First-principles data

compound  system  theory  remark  energy needed to release the adsorbed product into the gas phase [eV]
silanol-terminated SiO2(101) in the α-cristobalite structure, α_OH = 4.9 OH/nm² (single silanols only)  reaction O-SiMe3* + Hf(NEtMe)4 → O-Hf(NEtMe)3* + SiMe3(NEtMe) (inhibitor's displacement; following O-H* + SiMe3(NMe2) → O-SiMe3* + HNMe2; the grafted Si is bonded to one O of the surface), cell cross-section 1.63 nm² parallel to the surface  r2SCAN+rVV10  not checked against measurements; includes a rearrangement after desorption; other bonds change too  -1.03